indium phosphide InP in P63/mmc
functional: hybrid DFT (HSE06)
density of states within about 0.4 eV of the Fermi level: 0.272 states/eV per atom
highest zone-centre vibration of the computed cell: 265.9 cm⁻¹

Ag2Se in P212121
functional: DFT (r2SCAN)
shear modulus (Hill average): 13.97 GPa
Young's modulus (Hill average): 39.11 GPa
Poisson's ratio (Hill average): 0.400
longitudinal speed of sound in a polycrystal: 3.215 km/s
transverse speed of sound in a polycrystal: 1.312 km/s
elastic Debye temperature: 162.6 K
expt.: Debye temperature = 141 K (298 K)